DFT results

| crystal | space group | functional | DOS at EF [per eV per atom] |
|---|---|---|---|
| Ba4Rh2Ag5 | P2/m | DFT (r2SCAN) | 0.55 |
| monoclinic Ga₅In₂Zn₄ | C2/m | DFT (r2SCAN) | 0.35 |
| triclinic Ti₃In₂S₆ | P-1 | DFT (r2SCAN) | 0.30 |
| tetragonal CuPd₉Cr₂ | P4/mmm | DFT (r2SCAN) | 1.36 |
| trigonal VNb₄Ta | P-3m1 | DFT (r2SCAN) | 1.02 |
| tetragonal Ga₃Pt₄PdLa₂ | P-4m2 | DFT (r2SCAN) | 0.39 |
| Mg2PtAg | Pmmm | DFT (r2SCAN) | 0.30 |
| tetragonal Bi₃Ba₆O₂ | I4/mmm | r2SCAN+rVV10 | 0.54 |
| Sr4CaYCu4Ga2O14 | C2 | DFT (r2SCAN) | 0.12 |
| hexagonal AgPdMg | P6₃/mmc | DFT (r2SCAN) | 0.31 |
| La3Pd2Au3 | Cmcm | DFT (r2SCAN) | 0.51 |
| tetragonal Au₂CuV | P4/mmm | DFT (r2SCAN) | 0.36 |
| Ba2Pt4GeAs3 | P-4m2 | DFT (r2SCAN) | 0.55 |
| V7Te12 | C2/m | r2SCAN+rVV10 | 0.25 |
| monoclinic Sc₂Y | C2/m | DFT (r2SCAN) | 0.77 |
| tetragonal Ga₈AgY₂ | P4/mmm | DFT (r2SCAN) | 0.34 |
| monoclinic AlMn₃Mg₂S₈ | C2/m | DFT (r2SCAN) | 0.20 |
| ZrNbC2 | P4/mmm | DFT (r2SCAN) | 0.30 |
| orthorhombic Rh₈Ca₃B₆ | Fmmm | DFT (r2SCAN) | 0.27 |
| rhombohedral ordered MgGa₀.₅Al₁.₅ | R-3m | DFT (r2SCAN) | 0.33 |
| monoclinic Ga₃Au₂Ca₂ | C2/m | DFT (r2SCAN) | 0.42 |
| Mg3Ru | Pmmn | DFT (r2SCAN) | 0.35 |
| orthorhombic Ag₂MgSrGe | Imm2 | DFT (r2SCAN) | 0.43 |
| triclinic PtPd₂Ni₃ | P-1 | DFT (r2SCAN) | 0.93 |